Calculated properties

r2SCAN+D4 run on K2TeBrCl5 (I4mm, No. 107), uniaxial [100] strain of +2.4%, laterally clamped finished: theoretical band gap = 2.56 eV
DFT-PBEsol run on KH (Fm-3m, No. 225) finished: theoretical band gap = 3.25 eV
B3LYP run on BiNbO4 (P2/c) finished: theoretical band gap = 3.75 eV; vs experimental value: BiNbO4 (phase not stated): band gap = 2.6 eV
DFT-HSE06 run on Hg4SeS (R-3m, No. 166) finished: theoretical band gap = 0.00 eV
r2SCAN+rVV10 run on Ti3V3MoCo (Fmm2, No. 42) finished: theoretical band gap = 0.00 eV
DFT-HSE06 run on PdS2O5 (C2/c, No. 15), -1.2% biaxial strain parallel to (010) finished: theoretical band gap = 2.30 eV
AM05 run on GaSbO4 (Pnc2, No. 30) finished: theoretical band gap = 0.84 eV
DFT-HSE06 run on CrCu3 (I4/mmm, No. 139), keeping the CrAu3 lattice finished: theoretical band gap = 0.00 eV